Computed values

Q: What does r2SCAN + spin-orbit coupling give for holes in the valence band of CaIn2F8 (space group C2/m) (remark: The holes are so heavy that they may hop rather than move in bands, which the calculation assumes)?
A: The peak relaxation-time-normalized power factor at 300 K is 13 ×10¹⁰ W/(m K² s), the peak relaxation-time-normalized power factor at 600 K is 13 ×10¹⁰ W/(m K² s) and the peak relaxation-time-normalized power factor at 900 K is 12 ×10¹⁰ W/(m K² s).

Task: estimate the HSE06 + spin-orbit coupling result for holes in Cd2SiO4 (space group Fddd).
Answer: peak relaxation-time-normalized power factor at 300 K 16 ×10¹⁰ W/(m K² s), peak relaxation-time-normalized power factor at 600 K 32 ×10¹⁰ W/(m K² s) and peak relaxation-time-normalized power factor at 900 K 38 ×10¹⁰ W/(m K² s)